formula	space group	case	theory	lowest zone-center optical phonon frequency (negative if imaginary) [cm-1]
Ta3W2Mo3	Pmmm	-	EAM (force field)	103.3
triclinic C₄H₁₂F₄O₂Se₂Sn₂	No. 2	at 0.5 GPa	r²SCAN+D3(BJ)	53.03
SrHfPb2O6	F-43m	-	MACE-MPA-0 (machine-learned potential)	-186.7
tetragonal Pb₆SiGeO₂	No. 123	-	BEEF-vdW	-74.85
monoclinic Pt₂MoTeSe₅	No. 8	-	PBEsol	69.47
cubic intermetallic VCu₃	No. 221	-	SOGGA	174.0
monoclinic magnesium cadmium mercury oxide Mg₂CdHg₃O₆	No. 12	-	MACE-MPA-0 (machine-learned potential)	64.40
oxammite (C₂H₁₀N₂O₅)	-	at 8 GPa	PET-MAD-S 1.6+D3(BJ) (machine-learned potential)	69.42
tetragonal intermetallic BaNiPb₃	No. 107	-	PET-OMat-S (machine-learned potential)	51.03
monoclinic silver cadmium aluminum selenide AgCd₂AlSe₄	No. 8	-	PET-OMAD-S (machine-learned potential)	23.94
trigonal AcFeO₆Br	No. 149	-	SevenNet-0 (machine-learned potential)	90.16
cubic carbon dioxide (CO₂)	No. 205	at 2 GPa	LDA	94.03